Simulation summary

When NiFe (112̄0) (#187) (4.9 Å thin film) is calculated with DFT (PBE), the electronic density of states near the Fermi level (within about 0.2 eV) is 0.932 states/eV per atom and the largest single-site spin moment (m_max) is 3.034 Bohr magnetons.
We ran vdW-DF on AlZr (112̄0) (#187) (10.8 Å thin film) and found that its electronic density of states near the Fermi level (within about 0.2 eV) is 0.763 states/eV per atom.
When bcc Mo is calculated with optB88-vdW, the electronic density of states near the Fermi level (within about 0.2 eV) is 0.627 states/eV per atom and the average Fermi velocity is 8.194 10⁵ m/s.
When the (1 1 0) facet of beta-brass (CuZn) (8.2 Å thin film) is calculated with optB88-vdW, the electronic density of states near the Fermi level (within about 0.2 eV) is 0.284 states/eV per atom.
When Cs (1 1 0) (#225) (10.7 Å thin film) is calculated with DFT (PBEsol), the electronic density of states near the Fermi level (within about 0.2 eV) is 1.257 states/eV per atom.
When tetragonal WSi₂ (1 1 0) (11.4 Å thin film) is calculated with PW91, the electronic density of states near the Fermi level (within about 0.2 eV) is 0.494 states/eV per atom.
When a thin (112̄0)-oriented layer of Ag (thickness ≈ 7 Å, Cu substituted for the outermost Ag) is calculated with DFT (PBE) (remark: doubtful: the k-mesh, or the interpolation on it, may be too coarse), the electronic density of states near the Fermi level (within about 0.2 eV) is 0.295 states/eV per atom.
When CoCu (0 0 1) (#10) (18.2 Å thin film) is calculated with DFT (PBEsol), the electronic density of states near the Fermi level (within about 0.2 eV) is 0.888 states/eV per atom, the spin polarisation near the Fermi level is -62.78 % and the largest single-site spin moment (m_max) is 1.673 Bohr magnetons.
When the (11-20) surface of ScP (P63/mmc) (7.4 Å film) is calculated with DFT (PBEsol), the electronic density of states near the Fermi level (within about 0.2 eV) is 0.104 states/eV per atom.
We ran DFT (PBE) on the (11-20) surface of TaNb3N4 (P-6m2) (4.4 Å film) and found that its electronic density of states near the Fermi level (within about 0.2 eV) is 0.723 states/eV per atom.
We ran r2SCAN+SOC on a thin (112̄0)-oriented layer of TaSiC₂ (thickness ≈ 10 Å, indices referred to the ordered cell, Nb substituted for the outermost Ta) and found that its electronic density of states near the Fermi level (within about 0.2 eV) is 0.211 states/eV per atom.
When the (111) surface of Al2Ti (Fm-3m) (14.2 Å film) is calculated with vdW-DF-cx (remark: doubtful: the cells may differ in a second way, such as a distortion that only some of them made, so their differences needn't come from the stated change), the electronic density of states near the Fermi level (within about 0.2 eV) is 1.119 states/eV per atom.
We ran optB86b-vdW on an isolated sheet of ZrTiAs₂Br₂ (#10) (2-layer stack) (remark: doubtful: the k-mesh, or the interpolation on it, may be too coarse) and found that its electronic density of states near the Fermi level (within about 0.2 eV) is 0.367 states/eV per atom.
We ran DFT (PBEsol) on Li2F (P-3m1) and found that its electronic density of states near the Fermi level (within about 0.2 eV) is 0.135 states/eV per atom.
We ran DFT (PBEsol) on CrMnTe₂ (112̄0) (#164) (4.1 Å thin film) and found that its electronic density of states near the Fermi level (within about 0.2 eV) is 0.995 states/eV per atom, its spin polarisation near the Fermi level is 31.07 % and its largest single-site spin moment (m_max) is 3.679 Bohr magnetons.
We ran optB86b-vdW on Bi-I (101̄1) (18.9 Å thin film) and found that its electronic density of states near the Fermi level (within about 0.2 eV) is 0.238 states/eV per atom.
We ran DFT (PBE) on PtPdCo₂ (1 1 0) (#47) (6.5 Å thin film) and found that its electronic density of states near the Fermi level (within about 0.2 eV) is 1.181 states/eV per atom, its spin polarisation near the Fermi level is -69.98 % and its largest single-site spin moment (m_max) is 2.064 Bohr magnetons.
When an isolated sheet of ordered HfTe₀.₅Se₁.₅ (#164) (1 layer thick) is calculated with DFT (PBEsol) (remark: doubtful), the electronic density of states near the Fermi level (within about 0.2 eV) is 0.110 states/eV per atom.
When ordered W₀.₅Mo₀.₅N (1 1 0) (#25) (7.0 Å thin film) is calculated with DFT (PBEsol), the electronic density of states near the Fermi level (within about 0.2 eV) is 0.598 states/eV per atom.
When FeNiB₂ (0 1 0) (#38) (4.3 Å thin film) is calculated with DFT (PBEsol), the electronic density of states near the Fermi level (within about 0.2 eV) is 0.753 states/eV per atom, the spin polarisation near the Fermi level is -24.89 % and the largest single-site spin moment (m_max) is 1.766 Bohr magnetons.
When TiMoSi₄ (#22) is calculated with DFT (PBEsol), the electronic density of states near the Fermi level (within about 0.2 eV) is 0.346 states/eV per atom.
When AgSe (#216) is calculated with revPBE+D3(BJ), the electronic density of states near the Fermi level (within about 0.2 eV) is 0.950 states/eV per atom and the average Fermi velocity is 4.743 10⁵ m/s.
We ran r2SCAN meta-GGA on L12 AuTi₃ (1 1 1) (11.6 Å thin film) and found that its electronic density of states near the Fermi level (within about 0.2 eV) is 1.410 states/eV per atom.
When the (100) surface of AuCuAl2 (P21/m) (18.6 Å film) is calculated with RPBE, the electronic density of states near the Fermi level (within about 0.2 eV) is 0.248 states/eV per atom.
When the (111) surface of Mg3Cd (Pm-3m) (12.5 Å film) is calculated with DFT-LDA (remark: doubtful), the electronic density of states near the Fermi level (within about 0.2 eV) is 0.450 states/eV per atom.
We ran DFT (PBEsol) on AuCuSb (0 1 0) (#25) (14.7 Å thin film) and found that its electronic density of states near the Fermi level (within about 0.2 eV) is 0.359 states/eV per atom.
When TiWO₄ (#119) is calculated with DFT (PBEsol), the electronic density of states near the Fermi level (within about 0.2 eV) is 0.307 states/eV per atom.
We ran PW91 on TiNiGe₂ (#31) and found that its electronic density of states near the Fermi level (within about 0.2 eV) is 0.421 states/eV per atom.
We ran MS2 on TiSi2-type TiGe₂ (1 0 0) (5.0 Å thin film) and found that its electronic density of states near the Fermi level (within about 0.2 eV) is 0.687 states/eV per atom.
When Ti₃MoN₂ (0 1 0) (#44) (8.3 Å thin film) is calculated with optB88-vdW, the electronic density of states near the Fermi level (within about 0.2 eV) is 0.886 states/eV per atom.
We ran DFT (PBEsol) on monoclinic Ni₃Se₄ (0 0 1) (10.5 Å thin film) and found that its electronic density of states near the Fermi level (within about 0.2 eV) is 0.670 states/eV per atom.
We ran DFT (PBE) on TiFeB₂ (#31) (remark: not the ground state) and found that its electronic density of states near the Fermi level (within about 0.2 eV) is 0.559 states/eV per atom, its spin polarisation near the Fermi level is 3.29 % and its largest single-site spin moment (m_max) is 1.364 Bohr magnetons.